DFT results

r2SCAN+rVV10 predicts that RbSn<sub>2</sub>As<sub>2</sub> (#12) has a net spin moment of 0.00 μB per atom.

HSE06 predicts that K<sub>2</sub>Zn<sub>3</sub>Se<sub>4</sub> (#72) has a net spin moment of 0.00 μB per atom.

r²SCAN predicts that Cu<sub>2</sub>PdO<sub>4</sub> (#12) (remark: the magnetic order is undecided) has a net spin moment of 0.05 μB per atom.

r2SCAN+rVV10 predicts that Cs<sub>3</sub>CuWS<sub>5</sub> (#62) has a net spin moment of 0.00 μB per atom.

HSEsol gives scheelite-type hafnium germanate a net spin moment of 0.00 μB per atom.

r2SCAN+rVV10 gives In<sub>4</sub>GeTe<sub>4</sub> (#217) a net spin moment of 0.00 μB per atom.

r2SCAN+rVV10 gives Ag<sub>2</sub>GeS<sub>3</sub> (#36) a net spin moment of 0.00 μB per atom.

r²SCAN predicts that ZnIn<sub>2</sub>Ge<sub>3</sub>O<sub>10</sub> (#38) has a net spin moment of 0.00 μB per atom.

r²SCAN gives PtV<sub>2</sub>O<sub>6</sub> (#2) a net spin moment of 0.00 μB per atom.

PBEsol gives Zr<sub>2</sub>GeIrTe<sub>2</sub> (#115) a net spin moment of 0.00 μB per atom.

r²SCAN predicts that LiY<sub>6</sub>Al<sub>3</sub>Se<sub>14</sub> (#143) has a net spin moment of 0.00 μB per atom.

r²SCAN gives Ti<sub>8</sub>O<sub>15</sub> (#12) a net spin moment of 0.02 μB per atom.

r2SCAN+rVV10 gives NiCrO4 (Cmcm) a net spin moment of 0.00 μB per atom.

r²SCAN predicts that nickel monophosphide (#63) has a net spin moment of 0.00 μB per atom.

r²SCAN predicts that La<sub>47</sub>Ni<sub>15</sub>ZnC (#8) (remark: the magnetic order is undecided) has a net spin moment of 0.02 μB per atom.

HSE06+D3 predicts that zinc aluminum telluride (#62) has a net spin moment of 0.00 μB per atom.

r2SCAN+rVV10 predicts that RbZr<sub>2</sub>OTe<sub>2</sub> (#164) has a net spin moment of 0.00 μB per atom.

r2SCAN+U+rVV10 gives Ba<sub>6</sub>Ti<sub>4</sub>O<sub>13</sub>(O<sub>2</sub>) (#129) a net spin moment of 0.00 μB per atom.

r²SCAN predicts that ScTi6Ru7 (R-3) has a net spin moment of 0.00 μB per atom.

HSEsol predicts that Cs<sub>8</sub>BiTa<sub>7</sub>Si<sub>8</sub>S<sub>40</sub> (#1) has a net spin moment of 0.00 μB per atom.

r2SCAN0 predicts that zircon-type ScAsO4 (I41/amd) has a net spin moment of 0.00 μB per atom.

r²SCAN predicts that K3B9C19N4 (R3m) has a net spin moment of 0.00 μB per atom.

r²SCAN gives LaFe<sub>8</sub>Sc<sub>15</sub>S<sub>32</sub> (#166) (remark: the magnetic order is undecided) a net spin moment of 0.00 μB per atom.

r²SCAN predicts that Zr<sub>7</sub>Ni<sub>8</sub>RuAs<sub>8</sub> (#6) (remark: the magnetic order is undecided) has a net spin moment of 0.04 μB per atom.